First-principles data

HSE06 run on zinc-blende ZnS, Ag_i migration, path: the lowest for long-range travel, charge +1 (remark: a rival form or path lies close; an unconfirmed saddle; not checked against measurements) finished: minimum eigenvalue of ΔPij = Pij(saddle) − ⟨Pij(ground state)⟩, averaged over orientations, P being the elastic dipole tensor (positive for expansion) = -0.6 eV, ΔP2 (ΔP1 ≤ ΔP2 ≤ ΔP3), principal values of the saddle-point elastic dipole minus the orientation-averaged ground-state dipole, positive = expansive = 3.6 eV, max. principal value of the migration dipole tensor, transition state minus orientational average of the ground state (> 0 for expansion) = 3.6 eV
PBEsol run on cubic yttrium sesquioxide (Ia-3, no. 206), Ni_i migration, path: the lowest for long-range travel, charge +2 (remark: the supercell may bias an open shell's anisotropy; not checked against measurements) finished: minimum eigenvalue of ΔPij = Pij(saddle) − ⟨Pij(ground state)⟩, averaged over orientations, P being the elastic dipole tensor (positive for expansion) = -4.7 eV, ΔP2 (ΔP1 ≤ ΔP2 ≤ ΔP3), principal values of the saddle-point elastic dipole minus the orientation-averaged ground-state dipole, positive = expansive = 4.8 eV, max. principal value of the migration dipole tensor, transition state minus orientational average of the ground state (> 0 for expansion) = 6.6 eV
r2SCAN run on theta-tantalum(III) nitride (P-6m2, no. 187), migration of the Pd_Ta–V_Ta pair, path: the lowest for long-range travel within one plane (remark: a rival form or path lies close; not checked against measurements) finished: minimum eigenvalue of ΔPij = Pij(saddle) − ⟨Pij(ground state)⟩, averaged over orientations, P being the elastic dipole tensor (positive for expansion) = 2.2 eV, ΔP2 (ΔP1 ≤ ΔP2 ≤ ΔP3), principal values of the saddle-point elastic dipole minus the orientation-averaged ground-state dipole, positive = expansive = 3.8 eV, max. principal value of the migration dipole tensor, transition state minus orientational average of the ground state (> 0 for expansion) = 14.2 eV
DD-r2SCAN run on cubic BAs (F-43m), Zr migration by the interstitial mechanism, path: the lowest for long-range travel, charge 0 (remark: not checked against measurements) finished: minimum eigenvalue of ΔPij = Pij(saddle) − ⟨Pij(ground state)⟩, averaged over orientations, P being the elastic dipole tensor (positive for expansion) = -3.1 eV, ΔP2 (ΔP1 ≤ ΔP2 ≤ ΔP3), principal values of the saddle-point elastic dipole minus the orientation-averaged ground-state dipole, positive = expansive = 4.4 eV, max. principal value of the migration dipole tensor, transition state minus orientational average of the ground state (> 0 for expansion) = 21.5 eV
HSE06 run on zircon (ZrSiO4), Ge_i migration, path: the lowest for long-range travel along one line, charge 0 (remark: a rival form or path lies close; not checked against measurements) finished: minimum eigenvalue of ΔPij = Pij(saddle) − ⟨Pij(ground state)⟩, averaged over orientations, P being the elastic dipole tensor (positive for expansion) = -4.4 eV, ΔP2 (ΔP1 ≤ ΔP2 ≤ ΔP3), principal values of the saddle-point elastic dipole minus the orientation-averaged ground-state dipole, positive = expansive = 0.8 eV, max. principal value of the migration dipole tensor, transition state minus orientational average of the ground state (> 0 for expansion) = 3.9 eV